Computed values

Task: estimate the DFT (LDA) result for a sheet of TiS2 in No. 164 (N = 2 layers) (remark: doubtful).
Answer: density of states within about 0.2 eV of the Fermi energy 0.170 states/eV per atom

Task: estimate the revPBE result for the (110) surface of MnCoPdNi in Pmm2 (6.4 Å film).
Answer: density of states within about 0.2 eV of the Fermi energy 0.880 states/eV per atom, spin polarization near E_F -66.98 % and largest on-site spin moment 3.978 μB

Task: estimate the DFT (LDA) result for Hf4CN in Cmmm.
Answer: density of states within about 0.2 eV of the Fermi energy 0.493 states/eV per atom

Task: estimate the LDA (VWN) result for AlGa in No. 39.
Answer: density of states within about 0.2 eV of the Fermi energy 0.170 states/eV per atom

Task: estimate the DFT-PBE result for the (110) surface of L10 NiFe in P4/mmm (8.9 Å film).
Answer: density of states within about 0.2 eV of the Fermi energy 0.884 states/eV per atom, spin polarization near E_F -66.85 % and largest on-site spin moment 2.948 μB

Task: estimate the DFT-PBE result for the (001) surface of Fe2Ni3 in Immm (12.7 Å film).
Answer: density of states within about 0.2 eV of the Fermi energy 0.973 states/eV per atom, spin polarization near E_F -69.45 % and largest on-site spin moment 2.793 μB

Task: estimate the DFT (LDA) result for the GaTaAs (001) surface in No. 5 (t_film = 11.3 Å).
Answer: density of states within about 0.2 eV of the Fermi energy 0.516 states/eV per atom

Q: What does vdW-DF-cx give for the NiCo3 (110) surface in No. 123 (t_film = 6.9 Å)?
A: The density of states within about 0.2 eV of the Fermi energy is 1.260 states/eV per atom, the spin polarization near E_F is -73.68 % and the largest on-site spin moment is 1.832 μB.